Ru2Ni3Al5 (No. 65) | vdW-DF3-opt2 | density of states within about 0.4 eV of the Fermi level 0.441 states/eV per atom
MnP-type PdSi (Pnma), Cu substituting for Pd, 1 in 16 | PBEsol | density of states within about 0.4 eV of the Fermi level 0.285 states/eV per atom
Ti3CrC4 (No. 166), neutral carbon vacancy (next to 6 Ti), supercell of 32 atoms | r2SCAN | density of states within about 0.4 eV of the Fermi level 0.364 states/eV per atom | spin polarisation near the Fermi level 42.58 % | net spin moment of the cell 6.722 μB | largest spin moment on one atom 1.871 μB
Sn3Ge3Si10 (No. 8), gallium atom occupying a germanium lattice site (site 1 of 3), sublattice concentration 1/6 | PBEsol | density of states within about 0.4 eV of the Fermi level 0.104 states/eV per atom
BaMg2Ga6 (No. 71), strontium atom occupying a barium lattice site, sublattice concentration 1/4 | r2SCAN | density of states within about 0.4 eV of the Fermi level 0.296 states/eV per atom
Ca2Ir5B4 (No. 69) | TM | density of states within about 0.4 eV of the Fermi level 0.332 states/eV per atom
Ni6ZnGa8 (No. 148), neutral gallium self-interstitial, supercell of 30 atoms | SCAN+rVV10 | density of states within about 0.4 eV of the Fermi level 0.268 states/eV per atom
TaW3SSe7 (No. 6), neutral selenium self-interstitial, supercell of 24 atoms | HSE06 (remark: doubtful: the cells may differ in a second way, such as a distortion that only some of them made, so their differences needn't come from the stated change) | density of states within about 0.4 eV of the Fermi level 0.168 states/eV per atom
Y6In2CO (Fm-3m), B substituting for O, 1 in 4 | PBEsol | density of states within about 0.4 eV of the Fermi level 0.377 states/eV per atom
ZrTiSe4 (No. 10), rhodium atom occupying a titanium lattice site, 25% Rh doping | optB88-vdW | density of states within about 0.4 eV of the Fermi level 0.274 states/eV per atom
AuCuNi3Sn2 (No. 1), neutral antisite tin on the gold sublattice, supercell of 35 atoms | r2SCAN | density of states within about 0.4 eV of the Fermi level 0.620 states/eV per atom
Ca2IrPt3Si4 (No. 21), zirconium atom occupying a calcium lattice site, sublattice concentration 1/6 | HSEsol | density of states within about 0.4 eV of the Fermi level 0.262 states/eV per atom
PdNiIn4 (No. 69), zinc atom occupying an indium lattice site, sublattice concentration 1/16 | r2SCAN+SOC | density of states within about 0.4 eV of the Fermi level 0.420 states/eV per atom
HfNiAl (No. 189), iron atom occupying a nickel lattice site (6-fold site), sublattice concentration 1/9 | WC | density of states within about 0.4 eV of the Fermi level 0.549 states/eV per atom
CaZnIn5 (P4/mmm), Au substituting for Zn, 1 in 4 | PBEsol | density of states within about 0.4 eV of the Fermi level 0.428 states/eV per atom
scandium monoselenide (No. 194), sulfur atom occupying a selenium lattice site (site 1 of 2), sublattice concentration 1/16 | mBEEF | density of states within about 0.4 eV of the Fermi level 0.466 states/eV per atom
LaIBr (No. 11) | r2SCAN+D3(BJ) | density of states within about 0.4 eV of the Fermi level 0.652 states/eV per atom | shear modulus (Hill average) 7.84 GPa | Young's modulus (Hill average) 20.32 GPa | Poisson's ratio (Hill average) 0.296
Ba3InSb2O9 (P-3m1), neutral Sb vacancy, 45-atom cell | HSE06 | density of states within about 0.4 eV of the Fermi level 0.353 states/eV per atom
CaIn2 (No. 194), silver atom occupying an indium lattice site, 8.33% Ag doping | r2SCAN | density of states within about 0.4 eV of the Fermi level 0.282 states/eV per atom
BaPt4Si4 (No. 87), lanthanum atom occupying a barium lattice site, sublattice concentration 1/4 | PBEsol | density of states within about 0.4 eV of the Fermi level 0.320 states/eV per atom
Sc2Pd2Pb (No. 127), aluminum atom occupying a lead lattice site, sublattice concentration 1/6 | r2SCAN | density of states within about 0.4 eV of the Fermi level 0.531 states/eV per atom
V2Ru3Zn (No. 123), gold atom occupying a ruthenium lattice site (next to 6 Ru and 8 V), sublattice concentration 1/12 | PBEsol | density of states within about 0.4 eV of the Fermi level 0.687 states/eV per atom
MoAl5 (P6322), Mg substituting for Al (site 3 of 3), 1 in 40 | r2SCAN | density of states within about 0.4 eV of the Fermi level 0.188 states/eV per atom
Y2Rh3Si (No. 166) | r2SCAN+D3(BJ) | density of states within about 0.4 eV of the Fermi level 0.475 states/eV per atom
Au12Ag3Cu (No. 123), neutral antisite copper on the silver sublattice (site 1 of 2), supercell of 32 atoms | r2SCAN | density of states within about 0.4 eV of the Fermi level 0.280 states/eV per atom
MgAu5Cu4 (No. 123) | PBEsol | density of states within about 0.4 eV of the Fermi level 0.288 states/eV per atom
Au4AgCu2 (No. 55), palladium atom occupying a gold lattice site (12-fold site), sublattice concentration 1/16 | r2SCAN+D3(BJ)-ATM | density of states within about 0.4 eV of the Fermi level 0.297 states/eV per atom
ScHf2Co4Si4 (No. 12), neutral antisite scandium on the hafnium sublattice, supercell of 33 atoms | r2SCAN | density of states within about 0.4 eV of the Fermi level 0.605 states/eV per atom
Ca2HfTaN4 (No. 10) | r2SCAN+D3(BJ) | density of states within about 0.4 eV of the Fermi level 0.194 states/eV per atom
YScAgCu (No. 99), neutral antisite silver on the yttrium sublattice, supercell of 32 atoms | r2SCAN+SOC | density of states within about 0.4 eV of the Fermi level 0.700 states/eV per atom
UPTe (No. 139), neutral antisite tellurium on the phosphorus sublattice, supercell of 30 atoms | LDA | density of states within about 0.4 eV of the Fermi level 2.120 states/eV per atom | spin polarisation near the Fermi level 62.95 % | net spin moment of the cell 15.74 μB | largest spin moment on one atom 1.491 μB
HfZrCN (No. 156), neutral zirconium vacancy (next to 3 C and 3 N), supercell of 32 atoms | OFR2 | density of states within about 0.4 eV of the Fermi level 0.311 states/eV per atom